{"compound": "monoclinic MoAl₄", "space_group": "Cm", "system": "r²SCAN meta-GGA geometry, axes labelled b, a, c from longest to shortest", "method": "LAK + Boltzmann transport with a constant relaxation time", "remark": "the same calculation in r2SCAN missed its lab check on Hall coefficients for a constant mean free path; the mean Hall coefficient's sign depends on the scattering that is assumed; so anisotropic that a polycrystal's value can lie far from the mean", "orientationally averaged weak-field ordinary Hall coefficient at 295 K [×10⁻¹⁰ m³/C]": -3.62}
{"compound": "underdense amorphous InGaZnO₄ of density 5.53 g/cm³", "system": "Zn atom (bonded to 4 O; 3.45 Å from the defect) at interstitial H (charge -1; as H on metal; nearest metals In at 1.9 Å, In at 2.0 Å, Zn at 2.2 Å, Ga at 3.2 Å and Zn at 3.3 Å)", "method": "LAK on r2SCAN geometries", "remark": "such values missed their lab check; a learned potential made the glass; usually not the lowest form at this charge; the sign means little, as η is near 1", "nuclear quadrupole coupling constant C_Q of ⁶⁷Zn [MHz]": 20.2}
{"compound": "unsupported (100) nanosheet comprising 6 cationic layers of m-Hf₀.₅Zr₀.₅O₂ (P21/c)", "system": "alternating Hf/Zr planes, under -3% in-plane biaxial strain, no adsorbates", "method": "r2SCAN+rVV10", "remark": "not checked against measurements", "separation of cation layers 1 and 2 (layer 1 outermost, mean of the two faces) [Å]": 2.291, "separation of cation layers 2 and 3 (layer 1 outermost, mean of the two faces) [Å]": 2.831, "separation of cation layers 3 and 4 (layer 1 outermost, mean of the two faces) [Å]": 2.322}
{"compound": "fluorine-passivated Si(100)-2×1 surface with one fluorine atom on each dimer atom", "system": "etch step (*Si)2(*SiF)SiF + HF(g) → (*Si)(*SiF)SiF2 + *SiH (HF breaking the Si-Si back bond; biaxially strained by -2%), in-plane cell area of 1.14 nm²", "method": "r2SCAN+rVV10", "remark": "its k-points omit Γ, so the gap may be too wide", "pre-reaction highest occupied energy level of the slab with respect to vacuum [eV]": -6.60, "pre-reaction lowest unoccupied energy level of the slab with respect to vacuum [eV]": -5.20}
{"compound": "Al(CH3O)Cl2 adsorbed on Al-terminated Al3Ta(110)", "method": "optB88-vdW//rev-vdW-DF2", "remark": "the same calculation in rev-vdW-DF2 missed its lab check", "surface binding energy of the adsorbate, E_b (negative if bound) [eV]": -2.84, "formation energy (reference states: Al(s), CH₄(g), H₂O(g), HCl(g), H₂(g)) [eV]": -4.80}
{"compound": "inward H diffusion at Rh(111)", "system": "the most weakly bound atom of an adsorbed layer of 14.2 H atoms/nm² (8 per cell), with the others left on the surface, from its most stable site on the surface to that up to 2.15 Å deep, no tunneling", "method": "r2SCAN+rVV10 + harmonic transition-state theory on rescaled rev-vdW-DF2 geometries and vibrations", "remark": "not checked against measurements; the slab may have a lower magnetic state", "log₁₀ rate constant (s⁻¹) at 200 °C": 3.4, "log₁₀ rate constant (s⁻¹) at 300 °C": 5.1, "log₁₀ rate constant (s⁻¹) at 400 °C": 6.3}
{"compound": "reaction Ir(EtCp)(chd)* → Ir(EtCp)* + chd* on Ir(211) precovered with 1.6 (EtCp) per nm²", "system": "1.82 nm² cell, chd: 1,3-cyclohexadiene", "method": "r2SCAN+rVV10//rev-vdW-DF2", "remark": "the same calculation in rev-vdW-DF2 missed its lab check on clean surfaces' barriers", "E_a from the adsorbed reactant [eV]": 0.72, "saddle-point energy with respect to the gaseous reactant [eV]": -2.90}
{"compound": "pristine Ni(100) surface", "system": "etch step HBr(g) → Br (on 4 Ni) + H (on 4 Ni) (HBr breaking its H-Br bond), cell area 0.96 nm²", "method": "RPBE//r2SCAN+rVV10", "remark": "not checked against measurements", "reaction energy relative to the separated reactants [eV]": -1.78}